First-principles data

PBE gives K3TaNb2O9 in Cm (+2% biaxial strain in the (100) plane) a computed band gap of 2.1 eV.